{"compound": "monoclinic NaAgPuS3", "space_group": "P2_1/m, no. 11", "method": "r2SCAN meta-GGA", "volume [Å³ per atom]": 24}